Calculated properties

## Ba-doped polar orthorhombic HfO2 (Pca2₁) with Ba on 3.12% of cation sites and charge-compensating vacancies on 1.56% of O sites, 0 GPa, Hf31BaO63 quasirandom supercell, single configuration
r²SCAN+rVV10 results
mean Born effective charge on Ba atoms: 2.86 e
mean Born effective charge on Hf atoms: 5.18 e
mean Born effective charge on O atoms: -2.60 e

## monoclinic P21/c Hf0.5Zr0.5O2 with 3.12% cation-site Ba doping and 1.56% of O sites vacant for charge compensation, -2% biaxial strain relative to the polar phase's (001) plane, lowest-energy orientation for this phase, one Zr16Hf15BaO63 SQS cell
r²SCAN+rVV10 results
mean Born effective charge on Ba atoms: 2.90 e
mean Born effective charge on Hf atoms: 5.19 e
mean Born effective charge on Zr atoms: 5.25 e
mean Born effective charge on O atoms: -2.61 e

## Ba-doped polar orthorhombic HfO2 (Pca2₁) with Ba on 3.12% of cation sites and charge-compensating vacancies on 1.56% of O sites, (111) film, in-plane biaxial strain +3%, a single quasi-random Hf31BaO63 configuration
r²SCAN+rVV10 results
mean Born effective charge on Ba atoms: 2.83 e
mean Born effective charge on Hf atoms: 5.18 e
mean Born effective charge on O atoms: -2.59 e

## polar orthorhombic (Pca21) ZrO2 with Ba on 3.12% of the cation sites and compensating vacancies on 1.56% of the O sites, (111) film at -1% biaxial strain, one quasi-random Zr31BaO63 cell
r²SCAN+rVV10 results
mean Born effective charge on Ba atoms: 2.87 e
mean Born effective charge on Zr atoms: 5.36 e
mean Born effective charge on O atoms: -2.68 e